DFT results

## BaTe$_{2}$ [I4/mcm, No. 140]
PBEsol results
remark: doubtful: the gap is so narrow that the bands may be inverted
electron effective mass m*: 0.34 m_e

## MgMnF4 [Cmmm]
PBEsol results
electron effective mass m*: 0.51 m_e

## LuScSi$_{2}$O$_{7}$ [C2/m, No. 12], C2 ordering, 67% unlike pairs
mBJ results
electron effective mass m*: 4.24 m_e

## TiTeO$_{4}$ [Cmmm, No. 65]
PBEsol results
electron effective mass m*: 0.39 m_e